- PdMnTe2 (R3m, rhombohedral): r2SCAN+rVV10 exfoliation energy 26.6 meV/Å², exfoliation energy 98 meV/atom, layer states at Fermi level 0.53 per eV per atom, layer step in vacuum level 0.15 eV, layer net moment 3.82 μB per formula unit